Formula	Space group	System	Functional	Typical d_NN(Hf–Hf) [Å]	Typical interatomic distance from hafnium to the closest rhodium atom [Å]	Typical d_NN(Rh–Rh) [Å]
Rh	Fm-3m	randomly placed Hf atoms on Rh sites, 2.9 per 100 lattice sites	DFT-PBEsol	4.18	2.67	2.65